Formula, Symmetry, System, Method, Remark, Result, measured
TiVN, Pmn21, -, r²SCAN, -, cell volume per atom 11.2 A^3/atom, -
CsSnSeS2, P-1, -, r²SCAN+rVV10, -, theoretical density 4.22 g/cm^3; signed distance to the hull of all other phases (positive above) -2 meV atom⁻¹; cohesion energy 3.48 eV/atom, -
BaTa6O16, Amm2, -, r²SCAN, -, formation energy from the elements -3.17 eV/atom, -
ZrIrAs, Pnma, -, r²SCAN, -, formation energy from the elements -0.99 eV/atom, -
Magnéli phase V9O17, -, -, r²SCAN+U, the magnetic order is undecided, largest atom-resolved magnetic moment 1.36 μB; saturation magnetisation μ_0M_s 0.49 T; energetic preference for ferromagnetism over the lowest-lying alternative ordering 3 meV per magnetic atom, -
MgB12C2, Imma, -, r²SCANh, -, cell volume per atom 7.2 A^3/atom, -
ordered Mg0.5Cd0.5Se, Pmn21, "light: 450, lifetime: 1, gap: HSE06, bands: semilocal, hole mobility: 10", "HSE06, with r²SCAN's spin-orbit correction", with an input set by hand, computed band gap Eg in the photovoltaic cell 2.33 eV, -
LiCl·H2O, Cmcm, -, r²SCAN+rVV10, -, bulk modulus B 32 GPa, -
Ca2IrIn8, P4/mmm, -, r²SCAN, -, total magnetic moment per atom 0.00 Bohr magnetons per atom, -
MgIn2O4, Imma, -, r²SCAN, -, cell volume per atom 12.5 A^3/atom, -
In2AsSe, P-3m1, without spin polarization, r²SCAN+rVV10, -, theoretical density 5.47 g/cm^3; cohesion energy 3.22 eV/atom, -
VRh8, I4/mmm, -, the RPA on formation and cohesion (on r²SCAN's orbitals), -, RPA formation energy -0.178 eV/atom, -
NaCl-type thorium nitride, -, -, r²SCAN, -, theoretical density 11.83 g/cm^3; signed distance to the hull of all other phases (positive above) -94 meV atom⁻¹; cohesion energy 7.09 eV/atom; D(EF) 0.51 per eV per atom, "density 11.9 g/cm³, cohesive energy 1426 kJ/mol (heats of formation)"
LaAl, Cmcm, -, "ab initio molecular dynamics (r²SCAN, at a learned potential's melting point)", -, V_solid at the calculated melting point Tm (ab initio MD) 28.30 A^3/atom, -
Ge2Te3, P-31m, -, rev-vdW-DF2, -, total magnetic moment per atom 0.00 Bohr magnetons per atom, -
ordered Hf0.875Ti0.125O2, P1, -, HSE06, -, total magnetic moment per atom 0.00 Bohr magnetons per atom, -